Computed values

baddeleyite-type HfO2, pair made of the oxygen vacancy and zirconium substituting for hafnium, on the O site with 3 Hf neighbours at a mean 2.08 Å, net spin 0 μB at charge +2 and 1 μB at charge +1; HISS (remark: the host also self-traps holes; such values missed their lab check); vertical emission energy if radiative (hole capture at charge +1) 2.89 eV; vertical photoionization energy (hole release from charge +2) 5.47 eV
bixbyite In2O3 (space group Ia-3), nitrogen interstitial, charge +1, spin 1, about C1 symmetry, nucleus: In with 6 O at 2.09 to 2.36 Å and 1 N at 2.33 Å, 2.33 Å from the atom with the most spin; HSE06 (remark: the isotropic part lacks core polarization); isotropic ¹¹⁵In hyperfine coupling a -31.3 MHz; axial ¹¹⁵In hyperfine coupling b (A∥ = a + 2b) 3.69 MHz
monoclinic Ga2O3, iron substituting for gallium, in its lowest form at each charge; r2SCAN (remark: the supercell may bias an open shell's anisotropy; not checked against measurements); lowest principal value of the elastic dipole (positive if it expands the crystal) (charge -1, Fermi level at the valence band top) 5.0 eV; middle principal value of the elastic dipole (positive if it expands the crystal) (charge -1, Fermi level at the valence band top) 5.5 eV; highest principal value of the elastic dipole (positive if it expands the crystal) (charge -1, Fermi level at the valence band top) 7.7 eV
aqueous-phase oxidation of GaCl2(H2O)-PH2 (a model cluster for GaP) with Br2 at the Ga-P bond, 3 further explicit waters, etchant at 1 mol/L, multistep oxidation; ωB97M-V/C-PCM//B3LYP-D4 (remark: this method missed its lab check; in ωB97M-V/SMD it lies below a neighboring minimum, so is no barrier from that side; includes the metal's uptake of water; the metal may hold too few waters); Gibbs energy of the second transition state relative to the separated reactants (Ga-P breaks, 25 °C) -149.8 kJ/mol
bare NiAl(110), F atom (bonded to 2 Al of the surface) of reacted WF6 (split into F5W (on Al and Ni) and F (on Al)), coverage 1.08 per nm²; PBEsol ΔSCF on r²SCAN+rVV10 geometries (remark: its lab check passed, but had no case like this; other products may be lower); core-level F 1s binding energy (from the Fermi level, calibrated to one measured line) 684.95 eV
Sc-substituted wurtzite GaN (16.7% cation-site substitution), stress-free, one quasi-random Ga40Sc8N48 cell, uniform polarization reversal through the layered hexagonal structure; HSE06 on r²SCAN+rVV10 geometries; calculated band gap (at the transition state) 2.77 eV
InGaZnO4 (amorphous, low density, 5.53 g/cm³), Ga atom (bonded to 4 O; 2.81 Å from the defect) at interstitial H (charge +1; as a hydroxyl; nearest metals Ga at 2.4 Å, In at 2.7 Å, Ga at 2.8 Å, Zn at 2.9 Å and Ga at 2.9 Å); r2SCAN (remark: not checked against measurements; a learned potential made the glass; without the cell's charged background, about 0.2 eV higher per unit of positive charge; with the core hole its sign may differ); initial-state Ga 1s binding-energy shift (relative to its element's mean in the defect-free film) -0.22 eV; initial-state Ga 1s binding-energy shift (relative to the same atom without the defect) 0.09 eV
transformation of H2O plus SiH2(GeH3)2 into SiH2(OH)(GeH3) plus GeH4 under aqueous conditions, undissociated molecules at 1 mol/L in pure water, no explicit solvent; r²SCAN-D4/SMD//B3LYP-D4 (remark: checked against only a few measurements); Gibbs energy of reaction at 25 °C -55.2 kJ/mol
the gas-phase dissociation P(iPr)Cl2⁺ → P(iPr)Cl + Cl⁺; ωB97M-V//ωB97X-D3(BJ) (remark: not checked against measurements); dissociation energy at 0 K 7.72 eV
isolated neutral P–Y atom pair, lowest electronic state found, head-on collision, by centre-of-mass energy; scalar-relativistic PBE0 (remark: not checked against measurements); distance of closest approach (at 1000 eV) 0.524 Å; distance of closest approach (at 3000 eV) 0.3486 Å
amorphous In-Zn oxide (In:Zn = 1:1), O atom (bonded to 4 In; 2.58 Å from the defect) at an O vacancy (charge 0; the missing O was bonded to 3 In and 1 Zn; nearest metals Zn at 1.9 Å, In at 2.1 Å, In at 2.2 Å, In at 2.7 Å and Zn at 3.3 Å); r2SCAN (remark: not checked against measurements; a learned potential made the glass; the structure isn't a minimum in HSE06; it may ionize in a larger cell; with the core hole its sign may differ); initial-state O 1s binding-energy shift (relative to its element's mean in the defect-free film) 0.57 eV; initial-state O 1s binding-energy shift (relative to the same atom without the defect) 0.23 eV
lanthanum-doped HfO2 in the polar Pca2_1 phase, La on 12.5% of cation sites with compensating V_O on 3.12% of O sites, stress-free, one quasi-random Hf28La4O62 cell, uniform polarization reversal with oxygen crossing the cation planes, through Pbcm; LDA (remark: not checked against measurements; includes an atom's hop to another site); switching barrier 185.1 meV per formula unit; energy of the reversed state relative to the start, with the dopants left in place 54.2 meV per formula unit; spontaneous polarization (half the charge switched along c) 75.0 μC/cm²
XeF2(ads) on clean Pt(111), coverage 0.94 per nm², intact; rev-vdW-DF2 (remark: the same calculation in r2SCAN+rVV10 missed its lab check; at best metastable, as a reacted form is lower in r2SCAN+rVV10); adsorption energy (negative if bound) -0.35 eV
the gas-phase dissociative ionization e⁻ + CF2I2 → CFI2⁺ + F + 2 e⁻; B2GP-PLYP-D3(BJ)//ωB97X-D3(BJ) (remark: this method's mean absolute error is over its lab check's limit); thermochemical threshold energy at 0 K 12.21 eV
the Σ3 (110)/(114)[1-10] asymmetric tilt grain boundary in diamond-cubic Si; HSE06 (remark: from thin grains and few k-points, so it can be tenths of an eV off; may depend on the cell's size); calculated band gap 0.71 eV; highest occupied level relative to the bulk valence band maximum 0.30 eV; lowest empty level relative to the bulk conduction band minimum -0.11 eV
amorphous phase of SiO2, one NH3 molecule, at one cell's bottleneck, in a ring of 12 Si and 12 O atoms, centred 2.2 Å from the nearest atom of the undisturbed glass, closest contact H to O 2.10 Å, at the transition state; r²SCAN+rVV10 (remark: a learned potential made the glass; a lower path may be missing); harmonic wavenumber of the guest with the glass held still (7th highest mode) 460 cm-1; harmonic wavenumber of the guest with the glass held still (8th highest mode) 330 cm-1; harmonic wavenumber of the guest with the glass held still (9th highest mode) 280 cm-1; harmonic wavenumber of the guest with the glass held still (10th highest mode) 240 cm-1; harmonic wavenumber of the guest with the glass held still (11th highest mode) 170 cm-1
a-Ga-Zn-O (Ga:Zn = 2:1) containing an O_i defect, at a site where it rests at charge 0 as a peroxide ion, with O bonded to Ga at 1.89 Å, Zn at 2.22 Å, and O bonded to Ga at 1.86 Å, Zn at 2.05 Å; DD-PBE0 (remark: a learned potential made the glass; not checked against measurements, and a related check on crystals missed; a single hole may be bound too weakly; one site in one model); effective correlation energy U -0.69 eV
hydroxylated m-ZrO2(-111) with 4.5 bridging OH/nm², reaction [C5H7O2]* + Hf(NMe2)4 → NMe2* + [C5H7O2]Hf(NMe2)3* (Hf(NMe2)4 = tetrakis(dimethylamido)hafnium) at a full inhibitor layer of acetylacetone (enol) (bound by Hacac + OH* → C5H7O2* + H2O; 3.0 per nm²), 1.33 nm² cell, gas at 10 Pa; transition-state theory on optB88-vdW//r²SCAN+rVV10 (remark: not checked against measurements; from a constrained structure, not a true saddle; with estimated vibrations); log10 of the rate constant of the reaction from the adsorbed state in s⁻¹ (250 °C) -32.7
the Σ31 (651)[-111] symmetric tilt grain boundary in CsCl-type RuAl; r2SCAN; shortest Al-Al distance 2.55 Å; shortest Al-Ru distance 2.38 Å; shortest Ru-Ru distance 2.36 Å
clean (111) surface of rhodium, C atom (bonded to 3 H and N; one of 4 alike) of intact adsorbed SiMe2(NMe2)2, coverage 1.01 per nm²; r²SCAN+rVV10; shortest bond length C-H 1.09 Å; longest bond length C-H 1.10 Å; bond length C-N 1.48 Å; height above the adsorbate-free surface's top heavy atom 2.8 Å
an isolated pair of neutral Si and K atoms, lowest electronic state found, relative to the separate atoms; scalar-relativistic MP2 (remark: not checked against measurements); interaction energy (1 Å apart) 83.07 eV; interaction energy (1.1 Å apart) 55.06 eV; interaction energy (1.2 Å apart) 36.74 eV; interaction energy (1.3 Å apart) 24.67 eV; interaction energy (1.4 Å apart) 16.92 eV; interaction energy (1.5 Å apart) 11.85 eV
hexagonal HfReSi (space group P-62m), r2SCAN structure; PBEsol; mean Fermi velocity 3.85 ×10⁵ m/s
pristine (010) facet of Pnma NiSi (smallest lattice constant b), N atom (bonded to N and O, and to Si of the surface) of intact adsorbed N2O, coverage 0.89 per nm²; PBEsol ΔSCF on r²SCAN+rVV10 geometries (remark: not checked against measurements; the thin slab distorts; the surface is metastable, as it has a lower form; at best metastable, as a reacted form is lower; a bond of the surface opens); core-level N 1s binding-energy shift (relative to N bonded to N and O in gaseous N2O, after adding the adsorbate-free surface's work function) -7.92 eV
Ti at the Σ13 (510)[001] symmetric tilt grain boundary in fcc Cu, one solute atom per 0.98 nm²; r2SCAN (remark: only its sign was checked against measurements); Rice-Wang change in the work of separation per solute atom (negative if embrittling) (solute at its most stable site on either fracture surface) 0.62 eV; change in the work of separation per area (solute at its most stable site on either fracture surface) 0.10 J/m²
gaseous V(SiH3)3, name: tris(silyl)vanadium; ωB97M-V//ωB97X-D3(BJ); V 3d share of the extra electron's orbital in the relaxed anion 73 %; Si 3p share of the extra electron's orbital in the relaxed anion 15 %; H 1s share of the extra electron's orbital in the relaxed anion 5 %; Si 3s share of the extra electron's orbital in the relaxed anion 4 %; root-mean-square radius of the extra electron's orbital in the relaxed anion 1.6 Å
orthorhombic RhSi (space group Pnma), oxygen interstitial, most stable site, O taken from H2O with release of H2; PBEsol on rescaled r²SCAN geometries (remark: not checked against measurements); solution energy (without zero-point energy) 2.90 eV; solution energy (with zero-point energy from r2SCAN) 2.69 eV
the aqueous cleavage of the Ge-Ge bond of Ge(GeH3)(OH)2-GeH3 (a cluster model of germanium) by HF2⁻, 3 further explicit waters, etchant at 1 mol/L, associative path; ωB97M-V/SMD//B3LYP-D4 (remark: this method missed its lab check); Gibbs energy of the reactant complex relative to the separated reactants (25 °C) 17.9 kJ/mol; Gibbs energy of the first transition state relative to the separated reactants (Ge-F forms, 25 °C) 52.0 kJ/mol; Gibbs energy of the intermediate relative to the separated reactants (adduct, 25 °C) 41.9 kJ/mol; Gibbs energy of the second transition state relative to the separated reactants (Ge-Ge breaks and H transfer, 25 °C) 130.8 kJ/mol; Gibbs energy of the product complex relative to the separated reactants (25 °C) -6.4 kJ/mol
reaction (Cp)* → cyclo[CCHCHCHCH]* + H* on Si-terminated tetragonal MoSi2(112); optB88-vdW//rev-vdW-DF2 (remark: the same calculation in rev-vdW-DF2 missed its lab check; the surface itself rearranges); activation barrier from the adsorbed reactant 1.52 eV
otherwise clean silicon (001)-(2×1) surface, reaction Cl* + H* → HCl(g) (recombinative desorption) at facing atoms of two dimer rows (Si-Cl and Ge-H), 2.36 nm² cell; RPBE//r²SCAN+rVV10 (remark: r2SCAN+rVV10 missed its lab check on barriers; a state with two lone dangling bonds may have a lower, spin-polarized form); activation barrier 1.57 eV; reverse barrier (from the adsorbed products) 0.15 eV; overall barrier (largest rise from any state to a later one, desorption included) 1.57 eV
structurally distorted (100)-oriented cubic TaN with a bare surface, surface Ta atom (bonded to 5 N, and to O of the adsorbate; 0.6 Å below the adsorbate-free surface's top heavy atom) beside intact adsorbed MeOH, coverage 0.65 per nm²; RPBE ΔSCF on r²SCAN+rVV10 geometries (remark: its lab check passed, but had no case like this; the thin slab distorts; the surface is metastable, as it has a lower form; the slab is probably too thin, so it may be 0.4 eV off; its calibration, in a metal, may not carry over); core-level Ta 4f7/2 binding energy (from the Fermi level, calibrated to one measured line) 23.80 eV
the gas-phase dissociative ionization e⁻ + AlH2(NEt2) → AlH2 + NEt2⁺ (rearranged) + 2 e⁻; r²SCAN-D4//ωB97X-D3(BJ) (remark: not checked against measurements); thermochemical threshold energy at 0 K 8.96 eV
tetragonal (P42/nmc) HfO2 co-doped with 12.5 at.% In and 12.5 at.% Nb (cation basis), stress-free, one quasi-random Hf24In4Nb4O64 cell; r²SCAN+rVV10 (remark: the tetragonal cell is distorted, and is tetragonal only on average); effective coordination number of In 5.9; mean bond length of In 2.164 Å; effective coordination number of Hf 6.4; mean bond length of Hf 2.126 Å; effective coordination number of Nb 5.0; mean bond length of Nb 1.960 Å